Calculated properties

crystal	case	functional	remark	shortest Ta-Ta bond distance [Å]	length of the longest tantalum–tantalum bond [Å]	Ta–O bond length to the adsorbate [Å]
clean (110) surface of tantalum	surface Ta atom (bonded to 10 Ta, and to O of the adsorbate; level with the adsorbate-free surface's top heavy atom; one of 2 alike) beside intact adsorbed acetic acid, surface coverage 0.81 nm⁻²	r2SCAN+rVV10	at best metastable, as a reacted form is lower	2.77	3.33	2.13